Calculated properties

Compound  Space group  Functional  Remark  Transverse speed of sound in a polycrystal [km/s]  Elastic Debye temperature [K]
Os2WCr5S8  P1  DFT (r2SCAN)  -  3.294  449.5
TaNbRh6Co6Al2  Imm2  MACE-MPA-0 (machine-learned potential)  -  2.601  366.6
Al3PtTiTa  P63mc  EAM (force field)  doubtful: it relaxed to a cell whose proportions differ from the given one's by over 8%  1.695  223.7
Au2PdCo3Y6C3  C2/m  PET-OMat-S (machine-learned potential)  -  2.640  334.3
Sc8P2TeSeS4  C2/m  PET-MAD-S 1.6 (machine-learned potential)  -  3.601  443.4
LaYLu2O6  Pmn21  MACE-MPA-0 (machine-learned potential)  -  2.969  408.0
Ni5CuSc5Mg  Cm  PET-OMat-S (machine-learned potential)  -  2.758  366.4
Bi2In6SbSe3  C2/m  DFT (PBEsol)  -  1.822  202.7
Sn3Ge4  C2/m  DFT (PBEsol)  -  2.382  260.3
CdMgCs2SbAs  I212121  PET-OMat-S (machine-learned potential)  -  1.542  154.5
In3Rh3Nb3LiNa2  Imm2  DFT (PBEsol)  -  2.701  354.6
RbCdSbBr3Cl3  P1  PET-OMat-S (machine-learned potential)  -  1.109  111.3